1. Mg3Rh2CuIn3 (P-62m, hexagonal): MS2 volume 17.3 Å³ per atom
2. Au2HgSnSeTe3 (Cm, monoclinic): SG4 theoretical band gap 0.00 eV
3. CaY2SbN (P4/mmm, tetragonal): r2SCAN density 5.339 g/cm³, mean distance to the nearest neighbour 2.587 Å, lattice constant a 4.762 Å, lattice constant c 4.851 Å, mean distance from the Y site to its 2 nearest neighbours 2.381 Å
4. FeCoB (Ima2, orthorhombic): HSEsol theoretical band gap 0.00 eV
5. Ti2TaMoNb2C6 (C2, monoclinic): r2SCAN lowest optical phonon at the zone centre (negative if imaginary) 78.60 cm⁻¹
6. δ′-NbN (P63/mmc, hexagonal), +0.8% uniaxial strain along [0001]: HSE06 density of states within about 0.2 eV of the Fermi level 0.126 states/eV per atom, energy relative to the unstrained cell 1.280 meV/atom, uniaxial stress, positive in tension 5.045 GPa
7. NbW5V2 (I4/mmm, tetragonal): HSE06 formation energy -0.05 eV per atom
8. SmYO2Br2 (Imma, orthorhombic), -1% biaxial strain in the (001) plane: rVV10 volume 20.8 Å³ per atom
9. As4S3O (P1, triclinic), -3% biaxial strain in the (001) plane: rVV10 volume 21.9 Å³ per atom
10. Lu2NSeF (C2/m, monoclinic): r2SCAN static dielectric constant 16.8
11. In4AlP2Sb3 (R3m, rhombohedral): r2SCAN lowest optical phonon at the zone centre (negative if imaginary) 28.88 cm⁻¹
12. Pt3CuAl2 (P3m1, trigonal), +2.4% biaxial strain in the (0001) plane: WC theoretical band gap 0.00 eV
13. Mg5S4Se (R3m, rhombohedral): TPSS theoretical smallest direct gap 2.974 eV
14. Hg2STe (I-42d, tetragonal): r2SCAN density 7.650 g/cm³, mean distance to the nearest neighbour 2.649 Å, lattice constant a 6.250 Å, lattice constant c 12.47 Å, mean distance from the Hg site to its 4 nearest neighbours 2.709 Å
15. Ni3Si (Pm-3m), +6.75% shear strain between [110] and [001]: HSE12s lowest optical phonon at the zone centre (negative if imaginary) 160.2 cm⁻¹
16. WNi2 (Immm, orthorhombic): LAK density of states within about 0.2 eV of the Fermi level 0.550 states/eV per atom, mean Fermi velocity 4.449 10⁵ m/s
17. MoNi3Al2 (P4/mmm, tetragonal): PBEsol density of states within about 0.2 eV of the Fermi level 0.659 states/eV per atom, shear modulus (Hill average) 87.17 GPa, Young's modulus (Hill average) 228.3 GPa, elastic constant C11 286.6 GPa, elastic constant C12 146.2 GPa, elastic constant C13 175.9 GPa
18. Rb4PI (R-3m, rhombohedral): TASK theoretical band gap 1.54 eV
19. ZrRhPtPd (Pmmm, orthorhombic): MACE-MPA-0 (machine-learned potential) formation energy -0.88 eV per atom
20. Ge2Bi2Se5 (R3m, rhombohedral): rev-vdW-DF2 bulk modulus 34 GPa
21. Na2KPdCl5F (Cm, monoclinic): r2SCAN+SOC volume 23.9 Å³ per atom
22. RuMnTe4 (P2/m, monoclinic): vdW-DF-cx (remark: doubtful: it includes the strain energy of another functional's geometry) formation energy -0.09 eV per atom
23. B1 TiC, +1% uniaxial strain along [110]: GFN1-xTB (tight binding) energy relative to the unstrained cell 1.092 meV/atom, uniaxial stress, positive in tension 3.488 GPa
24. CaNi4O8 (R-3m, rhombohedral): PBEsol+DMFT largest lasting moment of a d shell in the paramagnet 1.732 μB, largest instantaneous moment of a d shell 1.811 μB